Simulation summary

| crystal | space group | case | functional | remark | result |
|---|---|---|---|---|---|
| Hf3 Ru1 | Immm, orthorhombic | - | DFT-PBEsol | without LO-TO splitting | ω_max(Γ) 189 1/cm |
| BaIrCuZn | R3m | - | PBEsol+SOC | - | mean density of states in a window of roughly ±0.2 eV centred on EF 0.493 states/eV per atom |
| S1 Se3 Te1 Zn5 | R3m, rhombohedral | - | DFT-r2SCAN | - | CBM effective mass 0.14 mₑ |
| delafossite AgAlO2 | R-3m | - | DD-RSH-CAM | - | calculated direct band gap 5.130 eV |
| Hf2 O1 Zr2 | P4/mmm, tetragonal | - | SCAN | - | E_form -1.19 eV per atom |
| Al1 Ge1 Sc1 | P-62m, hexagonal | - | PET-OMat-S (machine-learned potential) | - | cell volume per atom 18.2 Å3/atom |
| Nb1 O8 Si2 Y1 | I-4m2, tetragonal | - | DFT-r2SCAN | without LO-TO splitting | ω_max(Γ) 1067 1/cm |
| HfAuGa | F-43m | - | DFT-PBEsol | without LO-TO splitting | ω_max(Γ) 176 1/cm |
| Ag2CdGeTe2Se2 | C2 | +1.5% biaxial strain in the (100) plane, other dimensions held | DFT-HSE06 | - | calculated direct band gap 0.666 eV; energy difference ΔE with respect to the unstrained lattice 3.812 meV/atom; mean biaxial stress (tension positive) 1.343 GPa |
| La1 Pt1 Sb1 | Cmcm, orthorhombic | - | DFT-PBEsol | - | mean density of states in a window of roughly ±0.4 eV centred on EF 0.455 states/eV per atom; max. Γ phonon freq. (computed cell) 199.1 1/cm |
| rocksalt LaN | - | - | DFT-HSE06 | doubtful: it includes the strain energy of another functional's geometry | energy relative to wurtzite 5.36 meV/atom |
| Nb1 Ni1 Sn1 | F-43m, cubic | at 4.5 GPa | DFT-r2SCAN | - | lowest optical-branch frequency at the BZ center (negative for an imaginary mode) 203.2 1/cm |